Al15Cu8FeO32 (#12) by r2SCAN+U -> shear modulus 93 GPa, Young's modulus 241 GPa
BaIn2Sb4 (#14) by r2SCAN+rVV10 -> shear modulus 11 GPa, Young's modulus 30 GPa
GeInNi2 (#11) by DFT-r2SCAN -> shear modulus 49 GPa, Young's modulus 130 GPa
Zn3Al2Se6 (C2) by r2SCAN+rVV10 -> shear modulus 28 GPa, Young's modulus 71 GPa